Relaxed structures from a DFT study of interstitial H near the interface of Al2O3 on cation-terminated In0.5Ga0.5As(001)

They can include metastable forms and reference structures, such as a clean host or a free molecule. Learned potentials proposed many of the starting structures, and made any amorphous part.

A periodic cell (Al58As48Ga28H3In28O98, charge -1), relaxed in r2SCAN:
263
Lattice="11.849 0 0 0 11.7451 0 0.4268 0.5867 31.418" pbc="T T T"
In 6.533 5.626 0.025
In 0.464 0.114 0.062
Ga 9.103 3.134 0.102
O 7.884 10.598 0.127
Ga 2.669 3.31 0.245
In 11.436 6.604 0.271
In 6.139 0.063 0.456
Ga 8.98 9.276 0.849
Ga 2.915 9.173 0.863
As 4.393 4.739 1.517
As 7.658 1.811 1.659
As 10.267 4.709 1.662
As 7.542 7.467 1.747
As 1.688 1.666 1.826
As 1.556 7.467 1.828
As 10.557 10.776 1.885
As 4.435 10.628 2.01
In 0.059 3.215 3.13
In 5.934 3.268 3.086
Ga 9.032 0.362 3.229
Ga 3.116 6.082 3.193
Ga 8.895 6.074 3.248
In 6.01 8.959 3.294
In 0.09 9.112 3.323
Ga 3.015 0.346 3.399
As 1.706 4.631 4.632
As 7.65 10.537 4.625
As 4.473 1.793 4.719
As 10.322 1.831 4.718
As 7.535 4.628 4.696
As 4.346 7.585 4.738
As 10.308 7.567 4.677
As 1.696 10.544 4.795
In 6.048 0.238 6.14
In 0.111 6.12 6.12
Ga 8.968 9.069 6.141
In 11.9 0.302 6.181
Ga 3.052 3.213 6.165
Ga 8.934 3.221 6.191
In 5.989 6.129 6.187
Ga 3.035 9.076 6.238
As 7.602 1.72 7.644
As 1.684 1.753 7.632
As 4.399 4.657 7.649
As 10.345 4.675 7.61
As 1.658 7.591 7.646
As 7.593 7.628 7.623
As 10.315 10.534 7.62
As 4.431 10.552 7.638
Ga 8.964 0.25 9.111
Ga 3.048 0.275 9.097
In 5.999 3.183 9.127
In 11.92 3.201 9.12
Ga 3.038 6.128 9.099
Ga 8.987 6.151 9.065
In 5.992 9.074 9.135
In 11.89 9.056 9.113
As 7.634 4.685 10.526
As 1.658 10.545 10.527
As 4.407 1.717 10.595
As 10.332 1.712 10.578
As 1.67 4.691 10.567
As 4.403 7.56 10.569
As 10.322 7.563 10.59
As 7.599 10.54 10.582
Ga 3.042 3.233 12.022
Ga 8.982 3.23 12.024
In 6.069 6.134 12.048
Ga 2.986 9.036 11.973
Ga 8.919 9.017 12.039
In 11.931 0.237 12.062
In 6.041 0.282 12.089
In 11.946 6.123 12.104
As 4.403 10.44 13.382
As 1.65 1.799 13.474
As 7.611 1.842 13.522
As 4.444 4.681 13.478
As 1.64 7.66 13.547
As 10.29 10.474 13.456
As 10.34 4.645 13.556
As 7.598 7.589 13.585
Ga 3.047 11.954 14.723
Ga 3.2 6.283 14.924
Ga 8.957 11.993 14.863
In 5.874 8.999 15.032
In 11.828 3.112 15.094
In 5.939 3.221 15.078
Ga 9.026 6.13 15.084
In 11.722 8.968 15.07
As 1.964 4.502 16.207
As 1.606 10.632 16.187
As 4.534 1.358 16.305
As 7.414 10.734 16.27
As 10.412 1.398 16.501
As 7.725 4.495 16.55
As 4.569 7.412 16.637
As 10.387 7.423 16.718
Ga 2.904 9.008 17.429
Ga 8.734 9.104 17.445
Ga 3.133 2.78 17.587
Ga 8.923 2.704 17.905
In 0.545 0.378 18.055
O 1.516 7.897 18.155
In 1.531 5.863 18.262
O 7.356 8.138 18.346
In 6.101 12.073 18.277
O 1.635 2.13 18.582
In 7.812 6.099 18.584
O 7.84 1.456 18.91
O 4.337 3.35 18.917
H 9.709 3.51 18.975
O 2.705 9.996 19.083
O 8.71 10.17 19.122
O 3.345 6.008 19.538
O 4.32 0.702 19.595
O 5.678 10.227 19.634
Al 4.665 4.865 19.718
Al 1.218 8.732 19.664
Al 7.183 9.28 19.697
O 0.791 4.658 19.801
O 6.1 5.874 19.848
H 9.088 6.011 19.753
O 11.415 9.34 19.802
O 11.665 11.77 19.962
Al 1.183 2.96 20.077
Al 10.164 10.671 20.093
Al 3.972 10.769 20.091
Al 4.399 2.264 20.551
O 12.056 7.166 20.631
Al 8.037 1.503 20.719
O 11.499 2.531 20.822
O 6.299 2.24 20.88
O 2.414 8.372 20.962
O 9.601 0.541 21.108
O 2.632 2.936 21.088
Al 3.159 6.838 21.06
Al 0.511 5.602 21.25
O 7.22 8.242 21.188
O 4.775 4.07 21.339
Al 6.239 6.74 21.406
Al 11.017 8.434 21.383
O 8.589 3.135 21.483
O 9.603 9.657 21.476
Al 11.442 0.861 21.608
O 3.22 10.678 21.803
Al 10.323 3.332 21.919
Al 6.741 3.718 21.897
O 7.367 11.951 21.899
O 2.188 5.676 22.018
O 4.602 6.942 22.028
O 4.337 1.266 22.171
O 10.984 4.974 22.182
O 1.263 0.953 22.383
Al 3.123 4.088 22.426
O 6.971 5.455 22.387
O 9.917 7.458 22.474
Al 8.497 8.61 22.496
O 0.39 9.172 22.501
Al 2.212 9.303 22.469
Al 6.016 1.117 22.588
Al 2.907 0.425 22.793
Al 9.008 11.498 22.778
O 10.884 11.51 23.064
O 11.029 2.395 23.259
O 6.55 2.724 23.348
Al 10.312 6.068 23.462
O 1.636 3.77 23.6
O 2.907 8.124 23.645
O 4.198 4.756 23.704
O 8.544 10.001 23.693
Al 1.05 2.094 23.778
Al 3.823 6.567 23.826
O 7.619 7.709 23.829
Al 11.857 10.297 23.832
O 8.853 1.185 23.932
Al 7.326 6.003 24.056
O 1.833 10.366 24.104
O 9.002 5.202 24.243
O 2.823 1.323 24.347
O 6.188 0.481 24.363
O 11.783 6.386 24.424
Al 7.354 1.795 24.587
Al 1.207 5.122 24.719
O 5.296 6.816 24.759
Al 10.334 1.68 24.87
Al 2.425 9.003 25.107
Al 8.186 8.958 25.102
O 12.113 1.452 25.219
Al 5.082 4.663 25.242
O 11.048 9.574 25.225
O 6.844 4.803 25.259
O 2.652 5.952 25.255
O 6.364 9.555 25.401
O 9.49 7.584 25.556
Al 8.574 4.145 25.709
Al 11.426 7.788 25.697
O 10.259 3.356 25.785
Al 6.095 11.243 25.836
Al 3.717 1.476 25.869
Al 5.411 8.169 25.907
O 4.664 3.034 25.965
O 7.85 2.527 26.062
O 1.265 8.323 26.219
O 3.746 8.768 26.233
O 9.769 0.502 26.26
O 1.055 4.312 26.302
O 4.591 11.815 26.531
O 8.607 9.709 26.7
Al 10.303 10.513 26.69
Al 0.763 1.052 26.827
O 4.558 5.362 26.909
Al 2.643 5.109 27.015
O 11.163 6.573 27.041
O 2.417 1.496 27.113
Al 11.442 3.665 27.084
Al 9.399 6.657 27.051
O 6.591 7.478 27.09
O 12.118 11.179 27.059
O 6.964 12.055 27.198
O 8.754 5.044 27.257
Al 8.48 1.277 27.352
Al 2.617 8.098 27.602
Al 4.881 3.663 27.734
O 11.574 2.069 27.864
O 1.939 6.452 27.983
Al 7.645 8.839 28.036
Al 5.62 6.332 28.132
O 3.124 3.811 28.203
O 10.836 9.453 28.205
Al 5.433 12.105 28.348
Al 12.126 6.207 28.441
O 4.182 7.558 28.415
O 6.07 9.71 28.449
O 4.933 2.092 28.47
O 8.828 2.662 28.531
O 6.294 4.612 28.474
O 8.881 7.465 28.465
Al 12.225 10.419 28.616
Al 8.039 4.217 28.718
O 11.766 4.495 28.681
O 1.971 9.525 28.693
Al 3.098 1.954 28.75
O 9.249 12.046 28.808
O 3.726 11.899 29.137
Al 10.568 1.415 29.217
Al 5.207 8.563 29.437
Al 10.006 8.476 29.457
O 8.451 9.502 29.521
O 11.449 7.184 29.674
O 11.757 11.773 29.717
O 6.199 7.111 29.751
Al 3.036 10.475 29.764
Al 8.087 11.161 29.784
O 6.531 12.029 29.828
O 1.734 2.13 29.909
Al 0.651 3.535 30.015
O 8.341 4.746 30.433
O 10.903 2.676 30.563
O 4.188 9.38 30.588
H 4.133 3.251 30.688
O 1.499 4.65 31.063
O 10.465 8.81 31.179
O 2.146 10.783 31.247

A periodic cell (Al58As48Ga28H3In28O98, charge +1), relaxed in r2SCAN:
263
Lattice="11.849 0 0 0 11.7451 0 0.4268 0.5867 31.418" pbc="T T T"
In 6.538 5.646 0.028
In 0.48 0.108 0.075
Ga 9.106 3.144 0.114
O 7.901 10.604 0.145
Ga 2.684 3.317 0.254
In 11.435 6.621 0.282
In 6.147 0.063 0.472
Ga 2.927 9.165 0.865
Ga 8.994 9.284 0.872
As 4.403 4.748 1.515
As 7.665 1.816 1.664
As 10.275 4.718 1.667
As 1.701 1.67 1.831
As 1.563 7.466 1.833
As 7.551 7.475 1.754
As 10.572 10.785 1.896
As 4.438 10.628 2.012
In 0.067 3.22 3.122
In 5.941 3.274 3.079
Ga 9.04 0.372 3.229
Ga 3.123 6.082 3.19
Ga 8.901 6.078 3.249
In 6.016 8.965 3.291
In 0.105 9.116 3.323
Ga 3.023 0.349 3.4
As 1.712 4.632 4.63
As 7.658 10.542 4.622
As 4.482 1.8 4.716
As 10.329 1.842 4.717
As 7.539 4.631 4.694
As 4.352 7.59 4.733
As 10.315 7.575 4.675
As 1.706 10.548 4.798
In 6.057 0.245 6.125
In 0.118 6.125 6.104
Ga 8.976 9.077 6.129
In 11.905 0.309 6.164
Ga 3.058 3.215 6.154
Ga 8.939 3.23 6.181
In 5.995 6.135 6.171
Ga 3.046 9.078 6.227
As 7.608 1.727 7.637
As 1.69 1.754 7.626
As 4.4 4.669 7.64
As 10.349 4.687 7.603
As 1.665 7.594 7.637
As 7.603 7.629 7.613
As 10.32 10.546 7.613
As 4.44 10.557 7.628
Ga 3.052 0.271 9.072
Ga 8.973 0.262 9.091
In 6.004 3.198 9.095
In 11.922 3.206 9.091
Ga 3.038 6.131 9.081
Ga 8.996 6.162 9.05
In 6.004 9.077 9.105
In 11.898 9.066 9.081
As 7.641 4.691 10.514
As 1.658 10.546 10.519
As 4.405 1.731 10.562
As 10.341 1.724 10.57
As 1.659 4.698 10.556
As 4.408 7.571 10.552
As 10.336 7.583 10.581
As 7.61 10.541 10.563
Ga 2.986 9.031 11.941
In 11.935 0.245 12.038
In 6.047 0.299 12.023
Ga 3.024 3.222 11.974
Ga 8.987 3.239 11.998
In 6.073 6.149 12.006
Ga 8.953 9.052 12.013
In 11.939 6.132 12.083
As 4.369 10.496 13.331
As 4.468 4.639 13.417
As 1.641 1.81 13.471
As 7.636 1.813 13.484
As 7.63 7.595 13.545
As 1.647 7.657 13.55
As 10.313 10.495 13.476
As 10.331 4.662 13.56
Ga 3.037 11.982 14.725
Ga 3.134 6.141 14.812
Ga 8.985 0.28 14.876
In 5.969 9.141 14.858
In 5.963 3.176 14.996
In 11.819 3.121 15.074
Ga 9.013 6.14 15.068
In 11.721 8.957 15.07
As 1.956 4.478 16.232
As 1.549 10.694 16.196
As 4.536 1.373 16.301
As 7.424 10.778 16.278
As 4.481 7.567 16.368
As 7.649 4.527 16.5
As 10.346 1.517 16.569
As 10.366 7.429 16.727
Ga 2.882 9.096 17.383
Ga 8.71 9.107 17.408
Ga 3.123 2.747 17.615
In 6.425 6.424 17.742
Ga 8.853 2.829 18.006
In 0.441 0.419 18.101
O 1.603 7.902 18.166
In 6.093 0.368 18.272
In 1.525 5.862 18.266
O 7.337 8.165 18.339
O 1.612 2.122 18.611
H 11.119 8.61 18.838
O 7.83 1.49 18.936
O 4.309 3.344 18.945
H 9.598 3.697 19.05
O 2.748 10.024 19.094
O 8.692 10.171 19.113
O 11.477 9.367 19.341
O 3.318 6.01 19.543
O 4.332 0.719 19.609
Al 1.376 8.849 19.615
O 5.684 10.235 19.649
Al 7.181 9.287 19.699
O 0.749 4.669 19.809
Al 4.6 4.833 19.789
O 6.029 5.884 19.77
Al 1.163 2.969 20.099
Al 10.11 10.687 20.104
Al 4.013 10.798 20.124
O 11.7 11.625 20.076
Al 4.389 2.263 20.592
O 11.969 7.2 20.615
Al 8.004 1.502 20.747
O 11.472 2.48 20.806
O 6.286 2.262 20.907
O 2.396 8.371 20.975
O 9.564 0.48 21.107
O 2.607 2.943 21.11
Al 3.148 6.833 21.078
O 7.242 8.227 21.162
Al 0.472 5.621 21.253
O 9.731 9.465 21.334
O 4.744 4.066 21.381
Al 6.242 6.729 21.35
O 8.593 3.109 21.513
Al 11.051 8.322 21.587
Al 11.444 0.834 21.66
O 3.243 10.676 21.81
Al 10.327 3.313 21.934
Al 6.764 3.713 21.934
O 7.347 11.976 21.943
O 2.147 5.686 22.01
O 4.61 6.936 22
O 4.324 1.258 22.194
O 10.964 4.965 22.196
O 1.263 0.93 22.421
O 6.967 5.464 22.357
Al 3.092 4.095 22.457
Al 8.51 8.572 22.472
O 0.424 9.229 22.473
Al 2.25 9.314 22.49
Al 5.995 1.128 22.648
O 9.925 7.414 22.593
Al 2.906 12.151 22.839
Al 8.97 11.576 22.85
O 10.85 11.491 23.07
O 11.037 2.364 23.257
O 6.529 2.735 23.385
O 1.632 3.772 23.621
Al 10.299 6.01 23.554
O 2.919 8.121 23.643
O 8.578 9.989 23.607
O 4.188 4.762 23.723
Al 1.067 2.088 23.812
O 7.633 7.718 23.814
Al 3.842 6.571 23.867
Al 11.877 10.334 23.857
O 8.839 1.237 23.972
Al 7.246 6.03 24.07
O 1.863 10.373 24.099
O 8.947 5.183 24.256
O 6.187 0.489 24.397
O 2.823 1.319 24.376
O 11.797 6.369 24.442
Al 7.327 1.821 24.646
O 5.352 6.851 24.718
Al 1.225 5.124 24.753
Al 10.333 1.713 24.918
Al 2.445 9 25.118
Al 8.212 8.964 25.075
O 12.111 1.452 25.238
O 11.061 9.578 25.216
Al 5.069 4.587 25.258
O 6.814 4.79 25.26
O 2.664 5.974 25.266
O 6.395 9.565 25.377
O 9.512 7.575 25.546
Al 8.554 4.161 25.734
Al 11.437 7.793 25.718
O 10.267 3.386 25.793
Al 3.715 1.446 25.91
Al 5.442 8.183 25.904
Al 6.103 11.234 25.87
O 4.673 2.99 25.984
O 7.849 2.547 26.106
O 1.277 8.33 26.217
O 3.77 8.758 26.225
O 9.767 0.515 26.271
O 1.075 4.309 26.324
O 4.588 11.783 26.55
O 8.623 9.716 26.673
Al 10.312 10.525 26.704
Al 0.762 1.06 26.856
O 4.565 5.344 26.894
Al 2.657 5.109 27.049
O 2.417 1.492 27.142
Al 11.448 3.682 27.109
O 11.173 6.572 27.051
Al 9.407 6.665 27.059
O 6.612 7.475 27.073
O 12.121 11.181 27.058
O 6.97 12.064 27.21
O 8.748 5.059 27.271
Al 8.484 1.287 27.389
Al 2.634 8.098 27.612
Al 4.894 3.654 27.762
O 11.567 2.079 27.872
O 1.945 6.46 27.992
Al 7.655 8.851 28.027
Al 5.638 6.332 28.124
O 3.142 3.81 28.223
O 10.842 9.459 28.202
O 4.2 7.549 28.404
O 6.063 9.712 28.412
Al 5.44 12.09 28.376
O 4.942 2.08 28.484
O 6.297 4.614 28.48
Al 12.133 6.216 28.462
O 8.89 7.484 28.46
O 8.832 2.674 28.553
Al 12.235 10.419 28.621
Al 8.044 4.227 28.741
O 11.777 4.505 28.701
O 1.984 9.525 28.686
Al 3.108 1.95 28.782
O 9.264 12.056 28.823
Al 10.585 1.42 29.242
O 3.732 11.898 29.159
Al 5.219 8.566 29.428
Al 10.009 8.49 29.464
O 8.45 9.518 29.51
O 6.224 7.123 29.736
O 11.452 7.203 29.681
O 11.774 11.775 29.717
Al 3.042 10.469 29.773
Al 8.108 11.172 29.809
O 6.542 12.016 29.843
O 1.734 2.133 29.921
Al 0.658 3.542 30.042
O 8.346 4.762 30.447
O 10.91 2.684 30.579
O 4.2 9.374 30.583
H 4.139 3.244 30.696
O 1.515 4.66 31.076
O 10.466 8.827 31.182
O 2.147 10.767 31.252

A periodic cell (Al58As48Ga28H3In28O98, charge +1), relaxed in r2SCAN:
263
Lattice="11.849 0 0 0 11.7451 0 0.4268 0.5867 31.418" pbc="T T T"
In 6.541 5.633 0.02
In 0.491 0.098 0.073
Ga 9.109 3.131 0.101
O 7.903 10.591 0.14
Ga 2.685 3.312 0.248
In 11.444 6.607 0.282
In 6.155 0.058 0.46
Ga 2.936 9.159 0.862
Ga 9 9.274 0.866
As 4.401 4.75 1.517
As 7.666 1.813 1.66
As 10.273 4.711 1.663
As 1.703 1.671 1.83
As 1.566 7.468 1.836
As 7.551 7.471 1.75
As 10.572 10.784 1.894
As 4.442 10.632 2.007
In 0.072 3.227 3.121
In 5.944 3.278 3.076
Ga 9.043 0.376 3.227
Ga 3.126 6.089 3.195
Ga 8.904 6.079 3.245
In 6.022 8.972 3.286
In 0.109 9.122 3.324
Ga 3.03 0.356 3.397
As 1.708 4.647 4.638
As 7.657 10.554 4.627
As 4.482 1.812 4.719
As 10.33 1.854 4.716
As 7.539 4.64 4.695
As 4.354 7.606 4.735
As 10.315 7.584 4.675
As 1.709 10.561 4.798
In 6.058 0.262 6.131
In 0.116 6.144 6.116
Ga 8.98 9.09 6.129
In 11.911 0.328 6.162
Ga 3.061 3.233 6.157
Ga 8.943 3.245 6.183
In 5.998 6.153 6.168
Ga 3.051 9.099 6.229
As 7.609 1.749 7.645
As 1.689 1.776 7.63
As 4.401 4.695 7.643
As 10.339 4.71 7.618
As 1.669 7.622 7.644
As 7.601 7.65 7.616
As 4.439 10.582 7.642
As 10.325 10.568 7.611
Ga 3.054 0.305 9.085
Ga 8.978 0.283 9.091
In 6.009 3.232 9.099
In 11.93 3.239 9.094
Ga 3.043 6.163 9.087
Ga 8.98 6.187 9.067
In 6.011 9.103 9.111
In 11.912 9.106 9.087
As 1.659 10.59 10.545
As 4.404 1.777 10.571
As 10.339 1.757 10.566
As 1.664 4.735 10.562
As 7.612 4.734 10.551
As 4.414 7.606 10.566
As 10.339 7.62 10.573
As 7.615 10.569 10.572
In 6.05 0.341 12.017
Ga 3.033 3.275 11.992
Ga 8.985 3.266 11.992
Ga 3.005 9.078 11.956
Ga 8.963 9.076 12.012
In 11.938 0.309 12.056
In 6.028 6.176 12.069
In 11.938 6.179 12.075
As 4.389 10.549 13.348
As 1.652 1.879 13.482
As 7.622 1.862 13.485
As 4.399 4.698 13.512
As 10.359 4.673 13.54
As 1.672 7.675 13.546
As 10.302 10.546 13.474
As 7.645 7.626 13.563
Ga 3.084 0.34 14.723
Ga 8.981 0.343 14.869
In 5.979 9.176 14.872
In 5.97 3.238 15.014
Ga 8.992 6.085 15.023
Ga 3.037 6.162 14.962
In 11.832 9.079 15.002
In 11.935 3.273 15.11
As 1.631 10.759 16.181
As 4.489 1.522 16.335
As 7.436 10.827 16.282
As 4.511 7.605 16.381
As 10.37 1.618 16.485
As 7.655 4.582 16.544
As 1.734 4.769 16.564
As 10.327 7.556 16.582
Ga 2.959 9.152 17.378
Ga 8.728 9.194 17.473
Ga 3.059 2.932 17.655
In 6.424 6.489 17.797
In 0.401 0.482 17.989
Ga 8.9 2.862 17.993
O 1.568 8.126 18.119
In 0.381 6.453 18.157
In 6.106 0.441 18.268
O 7.404 8.199 18.392
O 1.631 2.088 18.616
O 7.889 1.55 18.934
O 4.351 3.335 18.951
H 9.745 3.754 18.988
O 2.877 10.088 19.082
O 8.769 10.214 19.105
H 11.504 4.211 19.5
O 3.321 5.973 19.503
O 4.377 0.728 19.599
Al 1.422 9.094 19.567
O 5.774 10.281 19.687
O 0.565 4.465 19.759
Al 4.586 4.847 19.784
O 6.054 5.865 19.782
Al 7.259 9.32 19.772
O 11.551 9.328 19.821
O 11.695 11.761 19.955
Al 10.221 10.637 20.118
Al 1.199 2.762 20.167
Al 4.104 10.819 20.158
O 11.76 6.884 20.372
Al 4.436 2.257 20.579
Al 8.041 1.479 20.755
O 6.31 2.218 20.904
O 11.455 2.472 20.851
O 2.265 8.32 20.917
Al 3.095 6.808 20.971
O 9.601 0.473 21.123
O 2.642 2.932 21.102
O 7.216 8.213 21.195
Al 0.444 5.51 21.265
Al 11.04 8.315 21.294
O 4.776 4.03 21.376
Al 6.208 6.724 21.361
O 9.62 9.496 21.36
O 8.595 3.093 21.52
Al 11.431 0.811 21.662
O 3.223 10.61 21.791
Al 6.735 3.694 21.928
O 2.104 5.624 21.923
O 7.371 11.931 21.923
Al 10.3 3.261 22.011
O 4.546 6.913 21.966
O 4.336 1.188 22.169
O 10.969 4.891 22.243
O 1.284 0.938 22.363
Al 3.103 4.081 22.444
O 6.938 5.445 22.358
O 9.945 7.366 22.443
Al 8.539 8.533 22.477
O 0.361 9.013 22.502
Al 2.181 9.234 22.456
Al 6.012 1.079 22.628
Al 8.998 11.494 22.819
Al 2.902 12.09 22.818
O 10.893 11.407 23.022
O 11.047 2.29 23.278
O 6.541 2.69 23.371
Al 10.286 6.033 23.519
O 1.64 3.737 23.605
O 2.901 8.081 23.617
O 8.599 9.948 23.646
O 4.189 4.75 23.699
Al 1.083 2.043 23.813
Al 3.852 6.562 23.825
O 7.663 7.675 23.819
Al 11.824 10.18 23.808
O 8.869 1.164 23.957
O 1.811 10.313 24.043
Al 7.259 5.995 24.058
O 8.956 5.154 24.232
O 2.821 1.263 24.358
O 11.786 6.341 24.435
O 6.203 12.191 24.38
Al 7.358 1.767 24.616
Al 1.215 5.095 24.739
O 5.351 6.83 24.698
Al 10.342 1.664 24.934
Al 8.218 8.925 25.084
Al 2.431 8.967 25.086
O 12.125 1.428 25.248
Al 5.065 4.579 25.242
O 6.814 4.762 25.249
O 2.662 5.94 25.244
O 11.048 9.53 25.236
O 6.399 9.533 25.375
O 9.516 7.529 25.537
Al 8.56 4.13 25.715
Al 11.439 7.748 25.712
O 10.27 3.35 25.789
Al 3.717 1.42 25.893
Al 5.438 8.156 25.891
Al 6.111 11.204 25.858
O 4.657 2.976 25.963
O 7.862 2.508 26.076
O 1.278 8.299 26.205
O 3.762 8.737 26.196
O 1.075 4.281 26.312
O 9.774 12.224 26.281
O 4.597 11.763 26.536
O 8.627 9.674 26.684
Al 10.316 10.486 26.706
Al 0.768 1.024 26.859
O 4.563 5.328 26.881
Al 2.654 5.086 27.029
O 2.423 1.463 27.132
Al 11.453 3.65 27.101
O 11.174 6.544 27.056
Al 9.408 6.633 27.057
O 6.607 7.451 27.068
O 12.124 11.148 27.065
O 6.975 12.034 27.204
O 8.744 5.029 27.256
Al 8.485 1.261 27.385
Al 2.631 8.078 27.591
Al 4.89 3.634 27.743
O 11.572 2.049 27.874
O 1.947 6.436 27.98
Al 7.653 8.82 28.029
Al 5.631 6.311 28.115
O 3.141 3.789 28.21
O 10.842 9.432 28.214
O 4.198 7.537 28.388
O 6.066 9.691 28.413
Al 5.444 12.068 28.363
O 4.946 2.06 28.467
O 8.814 2.651 28.544
O 6.291 4.595 28.471
Al 12.139 6.191 28.462
O 8.889 7.451 28.462
Al 12.236 10.39 28.627
Al 8.036 4.206 28.729
O 11.782 4.478 28.692
O 1.986 9.5 28.684
Al 3.113 1.928 28.769
O 9.265 12.034 28.827
O 3.737 11.876 29.148
Al 10.593 1.387 29.243
Al 5.214 8.546 29.42
Al 10.008 8.46 29.467
O 8.447 9.486 29.516
O 6.215 7.101 29.73
O 11.453 7.172 29.685
O 11.781 11.751 29.724
Al 3.045 10.449 29.765
Al 8.106 11.144 29.802
O 6.543 11.996 29.836
O 1.744 2.114 29.919
Al 0.662 3.521 30.033
O 8.344 4.745 30.436
O 10.913 2.663 30.573
O 4.201 9.355 30.582
H 4.148 3.248 30.693
O 1.513 4.645 31.067
O 10.473 8.809 31.183
O 2.155 10.757 31.247
